First-principles data

crystal; symmetry; theory; formation energy per atom [eV per atom]
MgY2As2Te; P4/nmm; r2SCAN; -1.52
Ti4N5; I4/m; PBEsol; -1.65
Sr2Si5N8; Pnma; r2SCAN; -1.39
Lu3Ni7B2; P63/mmc; r2SCAN; -0.54
Ge7SbO15F; P1; HSE06; -1.66
Ir2CaB2; Fddd; r2SCAN+rVV10; -0.74
Ca3TeSe2; P-3m1; r2SCAN+rVV10; -2.18
HgF2·H2O; P21/m; r2SCAN+rVV10; -1.34
Bi2Au4Sb3; P63/mmc; r2SCAN+D4; 0.01
SnFe13Y6; I4/mcm; r2SCAN; -0.15
Pt3LiSi6; Immm; r2SCAN; -0.36
OsEr; Pm-3m; r2SCAN; -0.17
SnPbGe2Se4; Pm; r2SCAN; -0.35
Th5La2Na2; P-3m1; r2SCAN+rVV10; 0.02
Sc2Mo2AlC2Cl; P63/mmc; PBEsol; -0.73
AlTa7C8; Fm-3m; r2SCAN; -0.57
Nb2S3; Pnma; r2SCAN; -1.27
LaNiF6; R-3; HSEsol; -3.11
Pd2Ta; I4/mmm; r2SCAN; -0.45
Ti12Li8B32Br; R-3m; r2SCAN; -0.89
BiZn2CuNi2; P4/nmm; r2SCAN; -0.06
Cu3Zr6P8; Pm; r2SCAN; -1.13
Hf4MoN5; I4/m; r2SCAN; -1.59
Y13HfGe7Se7; P-1; HSE06; -1.55